DFT results

formula; space group; system; theory; remark; result
ordered Mg0.5Zn0.5S; I-42d; neutral magnesium on the zinc site, 32-atom cell, from the pure elements; HSE; doubtful: it includes the strain energy of another functional's geometry; formation energy -1.17 eV
LaYSbTe; R3m; neutral tellurium vacancy, 28-atom cell, from the pure elements; r²SCAN+rVV10; doubtful: it includes the strain energy of another functional's geometry; formation energy 4.48 eV
Hf2Ti3Al2C3; R3m; neutral Hf vacancy (6-fold site), 40-atom cell; r²SCAN; -; density of states within about 0.4 eV of the Fermi energy 0.368 states/eV per atom
NbRhNi2; Pmmn; (100) surface, 8.5 Å film; HSE; -; computed band-gap energy 0.00 eV
SrRhIrGe2; I-4m2; neutral germanium on the rhodium site, 25-atom cell, from the pure elements; WC; doubtful: it includes the strain energy of another functional's geometry; formation energy 2.35 eV
In5SnSb2AsTe; P1; -; PET-OMat-S (machine-learned potential); -; ΔH_f -0.15 eV atom⁻¹
Zr2ZnAl; I4/mmm; gallium-on-aluminum substitution, 1 in 8; r²SCAN; -; substitution energy -0.30 eV
Ag3NbSe2Te2; Cmm2; neutral niobium self-interstitial, 32-atom cell; WC; -; "net μ_spin per cell 1 μB; max. atomic spin moment m_s 0.607 μB"
Nb10Ge7; P-31m; neutral niobium vacancy (site 2 of 3), 34-atom cell, Ge-rich; PET-MAD-S 1.6 (machine-learned potential); -; formation energy 1.12 eV
Au4InGa2; R-3m; -; r²SCAN; -; ΔH_f -0.14 eV atom⁻¹
Pd3Au2Cu3; Pmmm; platinum-on-palladium substitution (site 2 of 3), 1 in 12; GGA-PBEsol; -; substitution energy 0.11 eV
Zr4IrGa; I422; (100)-oriented surface, 9.9 Å film; optB88-vdW; -; workfunction 3.56 eV
Sc3SiN; P4/mbm; -; HSE; -; computed band-gap energy 0.00 eV
ordered Zr0.75Ti0.25N; I4/mmm; (100)-oriented surface, 4.5 Å film; HSE; doubtful: it includes the strain energy of another functional's geometry; E_surf 1.52 J m-2
ScGaO3; P6_3/mmc; -; HSE; -; computed smallest valence-to-conduction band gap at the same k-point 3.818 eV
CoSe; R-3m; atomically thin sheet, 4 layers; r²SCAN+rVV10; -; density of states within about 0.2 eV of the Fermi energy 0.879 states/eV per atom